Computed values

formula; system; theory; remark; result
CH₃CH₂OH* → CH₃CHOH* + H* on Rh(111) precovered with 6.0 Cl/nm²; in-plane cell area 1.01 nm²; optB88-vdW//rev-vdW-DF2; not checked against measurements; reaction energy (each species adsorbed separately) 0.35 eV
clean TiN(100); "reaction Ru(C6H6)(chd) → Ru(chd)* + C6H6* (Ru(C6H6)(chd) = (benzene)(1,3-cyclohexadiene)ruthenium) at a full inhibitor layer of bis(dimethylamino)dimethylsilane (bound by SiMe2(NMe2)2 → SiC4H12N* + C2H6N*; 1.1 per nm²), less one molecule per cell,, A = 1.78 nm² per cell"; r2SCAN+rVV10; not checked against measurements; reaction energy (from the separated reactants to the adsorbed products) -1.90 eV
AlH(CH₃)₂* + TiCl₄* -> AlH(CH₃)₂Cl* + TiCl₃* on γ-TiAl(110) with Al termination; -; rev-vdW-DF2; "this method puts whole depositions too far uphill; a bond is so stretched that an adsorbate may be little more than its pieces"; reaction energy (each species adsorbed separately) 0.35 eV
Si(100) 2×1 with both atoms of every dimer bearing one F; "etch step (*Si)2GeF2 → the surface without it + GeF2(g) (GeF2 leaving; once the site has reacted with 1 F2; Ge in place of the reacting Si atom), surface area of 1.18 nm² per cell"; HSE06-D3(BJ)//r2SCAN+rVV10; r2SCAN+rVV10 missed its lab check on desorption; "reaction energy (to the separated products) 2.41 eV; desorption energy of the gaseous product 0.58 eV"
clean W(110); "reaction LaCp3 → C15H14La* + H* (by C-H scission; LaCp3 = tris(cyclopentadienyl)lanthanum), A = 1.13 nm² per cell"; RPBE//r2SCAN+rVV10; not checked against measurements; reaction energy (from the separated reactants to the adsorbed products, with the surface annealed) -1.38 eV
*SiBr₂I → *SiBrI + *Br on Mo₅Si₃(110) (Si-terminated); -; r2SCAN+rVV10//rev-vdW-DF2; not checked against measurements; reaction energy (each species adsorbed separately) -1.10 eV
methylated amorphous SiO₂ with 2.8 × 10¹⁴ Si-CH₃/cm² and 1.4 × 10¹⁴ OH/cm² (SiOCH model); "reaction Ru(dmbd)(CO)3 → Ru(dmbd)(CO)2* + CO (Ru(dmbd)(CO)3 = tricarbonyl(2,3-dimethylbutadiene)ruthenium) at a full inhibitor layer of acetic acid (bound by AcOH + OH* → C2H3O2* + H2O; 0.7 per nm²), A = 1.45 nm² per cell"; r2SCAN+rVV10; "not checked against measurements; one patch of a glass that a learned potential made; the slab may have a lower form"; "reaction energy (from the separated reactants to the adsorbed products) 1.00 eV; reaction energy (from the separated reactants to the separated products) 1.22 eV"
dissociation of adsorbed NHCHCHN into adsorbed NCHCHN and H on the Al/Ni-terminated NiAl(110) surface; -; optB88-vdW//rev-vdW-DF2; not checked against measurements; reaction energy (each species adsorbed separately) -0.10 eV
surface reaction CCHO(ads) + O(ads) → CCO(ads) + OH(ads) on Ir(211); -; RPBE//rev-vdW-DF2; not checked against measurements; reaction energy (each species adsorbed separately) -0.08 eV
organosilicate glass (SiCOH) with CH3/Si = 2/3 (Si₂₇C₁₈O₄₅H₅₄ model); reaction Si-O + HCl → Si-Cl + H-O of one molecule with one Si-O bond, one site picked for a low-lying TS, d(Si–O) = 1.63 Å, ∠Si–O–Si = 140°, attacked Si bound to 3 O + 1 C, leaving O to 2 Si; rev-vdW-DF2 on r2SCAN+rVV10 geometries; "the same calculation in r2SCAN+rVV10 missed its lab check on reaction energies; the glass is a bond-switching model"; reaction energy (from the free gas and the empty glass, negative if favourable) -0.21 eV
amorphous Al2O3 with 7.2 OH per nm²; "reaction MoCl5 → MoCl4* + Cl* at a full inhibitor layer of butylphosphonic acid (bound by BuPO3H2 + OH* → PC4H10O3* + H2O; 5.4 per nm²), less one molecule per cell,, 1.11 nm² cell"; r2SCAN+rVV10; "not checked against measurements; a surface atom is drawn up, over an unknown barrier; one patch of a glass that a learned potential made; the reference layer relaxed to a lower form; the slab has a lower form"; reaction energy (from the separated reactants to the adsorbed products) -1.04 eV
the reaction CH3OH* → CH3* + OH* on Al/Co-terminated CoAl(110); -; r2SCAN+rVV10//rev-vdW-DF2; "not checked against measurements; the slab's lower magnetic state isn't used"; reaction energy (each species adsorbed separately) -1.68 eV
CH₂OH(ads) → HCHO(ads) + H(ads) on the Mo(111) surface; -; optB88-vdW//rev-vdW-DF2; not checked against measurements; reaction energy (each species adsorbed separately) -0.96 eV
SiHOCH(CH₃)₂(a) → CH₃CH(CH₃)O(a) + SiH(a) on the Si-terminated (111) surface of TiSi₂ with the C54 structure; -; optB88-vdW//rev-vdW-DF2; not checked against measurements; reaction energy (each species adsorbed separately) 0.24 eV
native oxide of molybdenum, modeled as amorphous MoO₃ with 4.1 OH per nm²; reaction Hf(OtBu)4 → Hf(OtBu)3* + OtBu* (Hf(OtBu)4 = tetrakis(tert-butoxo)hafnium), A = 1.46 nm² per cell; rev-vdW-DF2//r2SCAN+rVV10; "not checked against measurements; one patch of a glass that a learned potential made"; reaction energy (from the separated reactants to the adsorbed products) -1.64 eV
the reaction CH3C(CH2)OH* → CH2C(CH2)OH* + H* on Ni(111); -; optB88-vdW//rev-vdW-DF2; not checked against measurements; reaction energy (each species adsorbed separately) -0.08 eV
the reaction Al(N(CH3)2)2(Me-amd)* → Al(N(CH3)2)2* + Me-amd* on Al/Ir-terminated IrAl(110); Me-amd: N,N'-dimethylacetamidinate; optB88-vdW//rev-vdW-DF2; this method puts whole depositions too far uphill; reaction energy (each species adsorbed separately) -0.15 eV
BCl₂* → BCl* + Cl* on Ru(0001) precovered with 23.6 B/nm²; in-plane cell area 1.02 nm²; RPBE//rev-vdW-DF2; "not checked against measurements; the surface itself rearranges; the layer has a lower arrangement that the search missed; the search may have missed a lower arrangement of the layer"; reaction energy (each species adsorbed separately) -0.99 eV
pristine wurtzite ZnO(101̄0); ligand transfer O* + BBr3 → O-BBr2* + Br*, which hands Br to a top Zn atom (originally bonded to 3 O), surface area of 1.34 nm² per cell; RPBE//r2SCAN+rVV10; not checked against measurements; reaction energy (from the separated reactants to the product) -2.00 eV
amorphous Si3N4 with 4.3 NH2 and 4.3 NH per nm²; etch step (*N)3SiF + HF(g) + H2O(g) → (*N)2SiF2 + *NH + H2O(g) (HF breaking the Si-N back bond, with H2O as the proton's relay), reactant-state bonds at one Si centre: r(Si–F) = 1.59 Å, r(Si–N) = 1.73/1.76/1.78 Å, cell area = 1.16 nm²; ωB97M-V//r2SCAN+rVV10; "not checked against measurements; its edge-sharing tetrahedra may be unusually reactive; one patch of a glass that a learned potential made; one site of one small amorphous model; the surface is metastable, as it has a lower form"; reaction energy (from the separated reactants to the separated products) -0.45 eV
the reaction Mo((CH3)3CN)2(N(CH3)2)2* → Mo((CH3)3CN)2(N(CH3)2)* + N(CH3)2* on Si-terminated hexagonal MoSi2(10-11); -; rev-vdW-DF2; this method puts whole depositions too far uphill; reaction energy (each species adsorbed separately) -1.70 eV
*CCN → *C2 + *N on CoSi₂(111) (Si-terminated); -; optB88-vdW//rev-vdW-DF2; "not checked against measurements; the surface itself rearranges"; reaction energy (each species adsorbed separately) 0.75 eV
amorphous HfO2 with 6.7 OH per nm²; "reaction O-H* + Ru(EtCp)2 → O-Ru(EtCp)* + EtCpH (Ru(EtCp)2 = bis(ethylcyclopentadienyl)ruthenium) at a full inhibitor layer of (dimethylamino)trimethylsilane (bound by SiMe3(NMe2) + H* → SiC3H9* + C2H7N; 2.5 per nm²), 1.19 nm² cell"; optB88-vdW//r2SCAN+rVV10; "not checked against measurements; one patch of a glass that a learned potential made"; reaction energy (from the separated reactants to the separated products) 1.30 eV
the reaction IrCl(CO)3* + H* → Ir(CO)3* + HCl* on Si-terminated IrSi(011) (axes b < a < c); -; rev-vdW-DF2; this method puts whole depositions too far uphill; reaction energy (each species adsorbed separately) 0.50 eV
I loss from Ta(NH₂)I₃* to give Ta(NH₂)I₂* and I* on the N-terminated (101̄1) facet of epsilon-TaN; -; rev-vdW-DF2; this method puts whole depositions too far uphill; reaction energy (each species adsorbed separately) -0.50 eV
otherwise H-covered 4H-SiC(000-1); "reaction BH2* → BH* + H* (decomposition of an adsorbed fragment; the group's H moves to a surface C atom that is two bonds from its site) at two neighbouring top atoms (C-BH2 and bare C), 0.98 nm² cell"; RPBE//r2SCAN+rVV10; not checked against measurements; reaction energy 0.02 eV
bare Pt(111); "reaction MoCl5 → MoCl4* + Cl* at a full inhibitor layer of ethanol (bound by EtOH → C2H5O* + ½ H2; 4.2 per nm²), less one molecule per cell,, 1.67 nm² cell"; r2SCAN+rVV10; "not checked against measurements; the inhibitors move aside, over an unknown barrier"; reaction energy (from the separated reactants to the adsorbed products) -1.77 eV
SiCl₂(ads) → SiCl(ads) + Cl(ads) on the Cu(111) surface; -; RPBE//rev-vdW-DF2; not checked against measurements; reaction energy (each species adsorbed separately) 0.11 eV
adsorbate-free AlN(112̄0); reaction Mg (adatom) + Al (top layer) → Mg (top layer) + Al (adatom) (an adatom's exchange into the top layer), A = 1.07 nm² per surface cell; r2SCAN+rVV10; not checked against measurements; reaction energy 0.60 eV
borophosphosilicate glass with three B and two P to 14 Si (modelled as Si28B6P4O75); reaction Si-O + H2O → Si-OH + H-O of one molecule with one Si-O bond, lowest found in a search over such bonds; r2SCAN+rVV10; "this method missed its lab check on reaction energies; the glass is a bond-switching model"; reaction energy (from the free gas and the empty glass, negative if favourable) -0.70 eV
reaction SiCl₃I* → SiCl₂I* + Cl* on Ru/Si-terminated CsCl-type RuSi(110); -; RPBE//rev-vdW-DF2; not checked against measurements; reaction energy (each species adsorbed separately) -0.85 eV
CH₃CCH* → CH₃CC* + H* step on the Si-terminated PtSi(011) slab (axes b < a < c); -; RPBE//rev-vdW-DF2; not checked against measurements; reaction energy (each species adsorbed separately) 0.31 eV